[WC] Sr3CdC4N8 in No. 166 (remark: doubtful: it includes the strain energy of another functional's geometry): excess enthalpy over a mechanical mixture of R-3m CdCN2 and R-3m SrCN2 = 15.99 meV/atom